Calculated properties

Q: What does DFT-PBEsol give for GaBiS2 (space group P2/c)?
A: The B0 is 73 GPa.

Q: What does DFT-PBEsol give for Ti2AgCu (space group P4mm)?
A: The B0 is 140 GPa.

Task: estimate the PET-OMat-S (machine-learned potential) result for Ba3Mg2Cu2As4 (space group P-3m1).
Answer: B0 49 GPa

Q: What does DFT-PBEsol give for Ti3WAl2 (space group P-3m1)?
A: The B0 is 152 GPa.

Q: What does DFT-PBEsol give for IrSbP (space group P2_1/c)?
A: The B0 is 168 GPa.

Q: What does PET-OMAD-S (machine-learned potential) give for NbRuGe (space group P-6m2)?
A: The B0 is 208 GPa.

Q: What does EAM (force field) give for Zr2WTa3 (space group R-3m) (remark: doubtful: it relaxed to a cell whose proportions differ from the given one's by over 8%)?
A: The B0 is 157 GPa.

Q: What does DFT-HSE06 give for La6Sn2ON (space group Fm-3m)?
A: The B0 is 75 GPa.

Task: estimate the PET-OMAD-S (machine-learned potential) result for Mg2Cd3Se5 (space group I-4m2).
Answer: B0 49 GPa

Q: What does MACE-MPA-0 (machine-learned potential) give for TiCuZnIn (space group F-43m)?
A: The B0 is 92 GPa.

Q: What does DFT-r2SCAN give for Fr3CsBr4Cl4 (space group Amm2)?
A: The B0 is 9 GPa.

Q: What does rVV10 give for PbAtI (space group Cm)?
A: The B0 is 17 GPa.